Task: estimate the HSEsol result for a sheet of GeSnSSe3 (on the lattice of TiSnSSe3) (remark: doubtful: the step to a band edge, which was taken from another method's bands, may not hold here).
Answer: EA 5.45 eV

Task: estimate the DFT-r2SCAN result for a 2D sheet of CrGeTe$_3$ (-2.4% biaxial strain in its plane).
Answer: EA 4.52 eV

Q: What does PBE+D3 give for a sheet of GaSe?
A: The EA is 3.89 eV.

Q: What does DFT-PBEsol give for a 2D sheet of SnBi$_2$Se$_4$ (remark: doubtful)?
A: The EA is 5.16 eV.

Q: What does DFT-HSE06 give for a 2D sheet of ordered ZrPCl$_{0.5}$Br$_{0.5}$ (+2% biaxial strain in its plane) (remark: doubtful: the step to a band edge, which was taken from another method's bands, may not hold here)?
A: The EA is 3.63 eV.

Q: What does DFT-PBE give for a 2D sheet of WS$_2$?
A: The EA is 3.89 eV.

Q: What does DFT-PBEsol give for a 2D sheet of ordered AlSe$_{0.5}$S$_{0.5}$ (+1% biaxial strain in its plane) (remark: doubtful)?
A: The EA is 4.08 eV.

Task: estimate the HSE06@PBE result for a sheet of Ge2Bi3SbTe8 (-3% biaxial strain in its plane).
Answer: EA 3.58 eV

Task: estimate the DFT-PBEsol result for a 2D sheet of NaAlI$_4$.
Answer: EA 4.11 eV

Q: What does DFT-PBEsol give for a sheet of BiSbS3?
A: The EA is 4.91 eV.

Task: estimate the DFT-PBE result for a nanosheet of Ge2SbAlS5 (strained +1.6% along both in-plane axes) (remark: doubtful).
Answer: EA 4.21 eV

Q: What does PBE+SOC give for a 2D sheet of MoO$_3$?
A: The EA is 6.57 eV.